First-principles data

Within DFT-PBE, PtAuIn2Ge2 in R-3m, No. 166 is found to have a volume of 22 Å³/atom.
Within DFT-PBEsol, Ti2Nb3CrN6 in P3m1, No. 156 (-2% axial strain in the [11-20] direction) is found to have a volume of 10 Å³/atom.